r2SCAN ΔSCF on r2SCAN+rVV10 geometries run on amorphous SiO2 surface with Si-CH3 species at an areal density of 4.1 nm⁻², surface Si atom (bonded to 3 O, and to O of the adsorbate; 1.5 Å below the adsorbate-free surface's top heavy atom) beside reacted acetone (turned into C4H9O (with CH3 from the slab, on Si)), coverage 0.69 × 10¹⁴ cm⁻² (remark: its lab check passed, but had no case like this; one small patch, and a learned potential made the glass; other products may be lower) finished: core-level Si 2p3/2 binding energy (from the vacuum level of the adsorbate-free surface, calibrated to one measured line) = 107.80 eV, core-level Si 2p3/2 binding-energy shift (relative to the substrate's own line) = -0.29 eV, initial-state part of the Si 2p3/2 shift (relative to the substrate's own line) = -0.29 eV, final-state (screening) part of the Si 2p3/2 shift (relative to the substrate's own line) = 0.00 eV
a collision-limit estimate on ωB97M(2)//PBE0-D3(BJ) run on gas-phase reaction MgI → Mg + I (remark: not checked against measurements) finished: log10 of an upper bound on the high-pressure rate constant in s⁻¹ (200 °C) = -6.5, log10 of an upper bound on the high-pressure rate constant in s⁻¹ (300 °C) = -2.9, log10 of an upper bound on the high-pressure rate constant in s⁻¹ (400 °C) = -0.4
RPBE//r2SCAN+rVV10 run on Si(001)-2×1 surface with a single subsurface As atom beneath the reactive site, otherwise clean, reaction Cl* + H* → HCl(g) (recombinative desorption) at neighbouring atoms of two dimers in one row (Si-Cl and Si-H), surface supercell of 2.36 nm² (remark: not checked against measurements) finished: reaction energy (to the separated products) = 2.28 eV
rev-vdW-DF2 run on NH2NH(ad) on a Ru(0001) slab preloaded with 1.9 C5H4Et groups per nm², A = 1.59 nm² finished: shortest bond from adsorbate N to surface Ru = 2.12 Å, N-H bond length within the adsorbate = 1.03 Å, N-N bond length within the adsorbate = 1.45 Å